Computed values

| Crystal | Space group | Case | Method | Remark | Result |
|---|---|---|---|---|---|
| diamond cubic Si | - | C–N defect pair (C_i–N_i), charge -1, Cs symmetry, local vibrational mode: the 3rd highest of 6 | r2SCAN | - | harmonic isotopic shift Δν relative to ¹²C on ¹³C labeling of the defect's C atom -21.7 1/cm; Δω_harm (²⁸Si→³⁰Si, one Si at 1.77 Å from defect N) -5.0 1/cm |
| β-Si3N4 | P63/m | Mg on Si's site, charge 0, Cs symmetry, local vibrational mode: the 4th highest of 6, mostly of atoms other than the defect's Mg, in a phonon gap | r2SCAN | its lab check passed, but had no case like this; a nearby empty level may soften the modes too much | harmonic isotopic frequency shift on replacing ²⁴Mg with ²⁶Mg at the defect's Mg site -1.9 1/cm; isotopic shift in harmonic frequency on replacing ¹⁴N with ¹⁵N at a site 1.96 Å from the defect's Mg -16.6 1/cm |
| monoclinic HfO2 | - | C–C defect pair (C_O–C_O), charge +2, at a 3-fold site of O, C1 symmetry, local vibrational mode: the only one, mainly a stretch of C-C | r2SCAN | its lab check passed, but had no case like this | ¹²C→¹³C isotope shift of the harmonic frequency with both defect C atoms substituted -75.3 1/cm |
| 4H-SiC | - | C–C defect pair (C_Si–C_Si), 4H polytype, charge +2, C1 symmetry, local vibrational mode: the 4th highest of 4 found about its light atoms, mostly of atoms other than the defect's C and C, in a phonon gap | r2SCAN | its lab check passed, but had no case like this; the structure may be metastable in r2SCAN; the structure changed as it relaxed; further local modes may be missing | harmonic isotopic shift Δν relative to ¹²C on ¹³C labeling of a single site 1.84 Å from the C of the defect -12.0 1/cm |